{"compound": "CsAc(SeO3)2", "space_group": "C2/c", "method": "r2SCAN meta-GGA", "average Bader charge of Cs [e]": 0.89, "average Bader charge of Ac [e]": 2.40, "average Bader charge of Se [e]": 2.00, "average Bader charge of O [e]": -1.22}